## monoclinic gallium sesquioxide, substitutional iron on the gallium site neighboring substitutional germanium on the gallium site, charge +1, spin 5/2, on the Ga site with 4 O at a mean 1.84 Å and the Ga site with 6 O at a mean 2.00 Å, about C1 symmetry, nucleus: Fe with 6 O at 1.93 to 2.22 Å, part of the defect and with the most spin
hybrid DFT (HSE06) results
remark: transition-metal guests' couplings missed their lab check; the orbital term is left out, and may be large
principal component of the ⁵⁷Fe hyperfine tensor (smallest in absolute value): -20.4 MHz
principal value of A(⁵⁷Fe) with the middle absolute value: -20.7 MHz
⁵⁷Fe HFC tensor eigenvalue of greatest magnitude: -20.8 MHz
core-polarization contribution to the ⁵⁷Fe isotropic hyperfine coupling constant: -30.0 MHz